Simulation summary

orthorhombic Co6Ge2B(010) in Amm2, no. 38, outermost layer Co, subsurface Ge by r2SCAN => shift of the outer Co atoms toward the vacuum, relative to the slab midplane -0.17 angstrom
orthorhombic Sr2GaAsSe5(010) in Cmc2_1, no. 36, outermost layer half a layer of Se, subsurface Se by r2SCAN+rVV10 => shift of the outer Se atoms toward the vacuum, relative to the slab midplane 0.00 angstrom
MnAl in Pmma, (100) surface, ending in MnAl over MnAl by r2SCAN => shift of the outer Al atoms toward the vacuum, relative to the slab midplane 0.13 angstrom, shift of the outer Mn atoms toward the vacuum, relative to the slab midplane 0.02 angstrom
trigonal SrZn2Sb2(10-11) in P-3m1, no. 164, outermost layer Zn, subsurface Sb by r2SCAN+rVV10 => shift of the outer Zn atoms toward the vacuum, relative to the slab midplane -0.77 angstrom
PbAl2O4 in Ama2, (010) surface, ending in half a plane of O over Pb by r2SCAN => shift of the outer O atoms toward the vacuum, relative to the slab midplane -0.06 angstrom
SrAl2Ge2 in P-3m1, (0001) surface, ending in half a plane of Sr over Ge by r2SCAN => shift of the outer Sr atoms toward the vacuum, relative to the slab midplane -0.35 angstrom
monoclinic Hf2Ti2N3(100) in C2/m, no. 12, outermost layer half a layer of N, subsurface Hf by r2SCAN => shift of the outer N atoms toward the vacuum, relative to the slab midplane -0.20 angstrom
FeB-type YbCu(100), outermost layer Yb, subsurface Cu by r2SCAN => shift of the outer Yb atoms toward the vacuum, relative to the slab midplane -0.13 angstrom